Simulation summary

## orthorhombic Na2CdGe2S6 (No. 43)
r2SCAN+rVV10 results
formation energy: -0.81 eV/atom

## tetragonal TaVOs (No. 107)
DFT-r2SCAN results
formation energy: -0.36 eV/atom

## Sr3SCl4 (P3m1)
DFT-r2SCAN results
formation energy: -2.70 eV/atom

## cubic Na3CrS4 (No. 217)
DFT-r2SCAN results
formation energy: -1.00 eV/atom

## C1b MnAuSb
DFT-r2SCAN results
formation energy: -0.20 eV/atom

## monoclinic B2H5Cl (No. 11)
r2SCAN+D4 results
formation energy: -0.23 eV/atom

## tetragonal Mn10Al11Si9 (No. 75)
DFT-r2SCAN results
formation energy: -0.29 eV/atom

## orthorhombic Ca2RuH4 (No. 63)
r2SCANh results
formation energy: -0.61 eV/atom

## Ca2YbTaO6 (P21/c)
DFT-r2SCAN results
formation energy: -3.38 eV/atom

## monoclinic Na3Gd3Mg2S8 (No. 5)
DFT-PBE results
formation energy: -1.71 eV/atom

## trigonal BaFeIO6 (No. 149)
DFT-r2SCAN results
formation energy: -1.48 eV/atom

## triclinic K2Zn2W3O12 (No. 1)
DFT-r2SCAN results
formation energy: -2.17 eV/atom

## hexagonal Hf2Ta3Ge3C (No. 193)
DFT-r2SCAN results
formation energy: -0.56 eV/atom

## orthorhombic TlSr3Fe2O8 (No. 25)
DFT-r2SCAN results
formation energy: -2.18 eV/atom

## tetragonal LiRhPtAl4 (No. 123)
DFT-PBE results
formation energy: -0.77 eV/atom

## tetragonal GdTl4SbTe2 (No. 140)
DFT-r2SCAN results
formation energy: -0.54 eV/atom

## hexagonal LiZnAs (No. 186)
r2SCAN+rVV10 results
formation energy: -0.58 eV/atom

## CaCeMoO6 (P-1)
r2SCAN+U results
formation energy: -2.95 eV/atom

## Rh2MnAl (Fm-3m)
DFT-r2SCAN results
formation energy: -0.85 eV/atom

## palmierite-type Ba3Nb2O8
r2SCAN+rVV10 results
formation energy: -3.21 eV/atom

## hexagonal UTa3C2N2 (No. 194)
DFT-r2SCAN results
formation energy: -1.03 eV/atom

## Rb2NaAu3Bi2 (R-3m)
r2SCAN+rVV10 results
formation energy: -0.36 eV/atom

## orthorhombic RbAg3O2 (No. 67)
DFT-r2SCAN results
formation energy: -0.46 eV/atom

## post-aragonite SrCO3 (Pmmn)
DFT-HSE06 results
formation energy: -2.25 eV/atom
lab value: SrCO3 (strontianite, Pnma): formation enthalpy = -291.9 kcal/mol (298 K)

## hexagonal MoTeSe (No. 187)
r2SCAN+rVV10 results
formation energy: -0.50 eV/atom

## rhombohedral NiSnAs2O6 (No. 146)
r2SCAN+rVV10 results
formation energy: -1.44 eV/atom

## rhombohedral K2Au3 (No. 166)
DFT-r2SCAN results
formation energy: -0.32 eV/atom

## tetragonal In4SnTeBr4 (No. 87)
HSEsol results
formation energy: -0.54 eV/atom

## cubic RbCu3V4O12 (No. 204)
DFT-r2SCAN results
formation energy: -1.94 eV/atom

## orthorhombic CeNb2O6 (No. 62)
r2SCAN+U results
formation energy: -3.28 eV/atom

## orthorhombic NaB2CN (No. 26)
DFT-r2SCAN results
formation energy: -0.67 eV/atom

## CsAu (P63/mmc)
DFT-PBE results
formation energy: -0.29 eV/atom